DFT results

Formula & Symmetry & Functional & Remark & Result \\
\hline
orthorhombic S2 Sc3 Se1 & Cmcm & r2SCAN-L & - & atomic volume 19 Å^3/atom \\
trigonal H2 Lu2 S1 Se1 & P$\bar{3}$m1 & HSE06 & - & calculated band gap E$_{g}$ 2.8 eV \\
tetragonal Cl4 Zr1 & I$\bar{4}$2m & rVV10 & - & softest optical mode frequency at q = 0 (negative if unstable) 68.96 cm⁻¹ \\
cubic Al1 Fe2 Mo1 & Fm$\bar{3}$m & r2SCAN & not the ground state; doubtful & calculated band gap E$_{g}$ 0.0 eV \\
CuAgTe4O10 & P-1 & MACE-MPA-0+D3(BJ) (machine-learned potential) & without LO-TO splitting & highest-frequency Γ mode without LO–TO splitting 646 cm⁻¹ \\
orthorhombic ordered Hf$_{0.5}$Zr$_{0.25}$Ti$_{0.25}$N & Pmmm & vdW-DF-cx & doubtful: it includes the strain energy of another functional's geometry & enthalpy of formation -2.2 eV atom⁻¹ \\
LaInS2 & Amm2 & mBEEF & doubtful: the gap is so narrow that the bands may be inverted & m$_{e}$* 0.70 m0 \\
tetragonal ordered CaIn$_{0.5}$Ga$_{0.5}$N & P4mm & AM05 & - & atomic volume 17 Å^3/atom \\
monoclinic Be1 Cd1 Te4 Zn2 & Pm & HSE06 & - & mass density 5.527 g/cm^3; average nearest-neighbor distance 2.580 Å; cell parameter a 6.168 Å; unit-cell parameter b 4.300 Å; c lattice constant 8.639 Å; lattice angle β of the conventional cell 90.00 degrees \\
LaCoAl5 & P4/mmm & r2SCAN & - & density of states within about 0.2 eV of the Fermi energy 0.254 states/eV per atom \\
triclinic ordered InSn$_{0.5}$Ge$_{0.5}$As & P1 & TASK & - & calculated band gap E$_{g}$ 0.0 eV \\
Sr2Pd & I4/mcm & PET-MAD-S 1.6 (machine-learned potential) & - & single-crystal elastic constant C44 6.37 GPa; Poisson's ratio (Hill) 0.316; longitudinal acoustic velocity (polycrystalline average) 3.126 km/s; speed of sound (shear waves, polycrystal) 1.622 km/s; Θ$_{D}$ (elastic) 167.8 K \\
tetragonal Al1 Mg4 Pd1 & I422 & rMS-RPBEl & - & enthalpy of formation -0.3 eV atom⁻¹ \\
monoclinic Ir1 La2 Ni1 & Cm & AM05 & - & density of states within about 0.4 eV of the Fermi energy 1.024 states/eV per atom \\
orthorhombic Hf2 Mn1 N1 & Cmcm & PBEsol & - & net magnetization 0.8 μ_B/atom \\
trigonal Hf2 Pt1 S5 Se1 & P3m1 & r2SCAN+D3(BJ) & - & softest optical mode frequency at q = 0 (negative if unstable) 21.00 cm⁻¹ \\